Calculated properties

According to MACE-MPA-0 (machine-learned potential), monoclinic TiAlN₂ (space group Cm) has a shear modulus (VRH average) of 79.16 GPa, a Young's modulus E in the Hill approximation of 208.8 GPa, a highest phonon frequency at q = 0 for the cell used in the calculation of 598.5 cm^-1, a relative energy E_rel (reference: P3m1 ordering) of -22.36 meV per atom, a Poisson's ratio (Voigt–Reuss–Hill average) of 0.319 and a vL (polycrystal) of 8.594 km/s. In experiments on Ti0.5Al0.5N (alloy), the Young's modulus is 450 GPa (film, approximate, sputtered coating, residual stress -1.5 GPa). According to DFT-PBEsol, cubic AuAl (space group P2₁3) has an atomic volume of 16 Å³ per atom.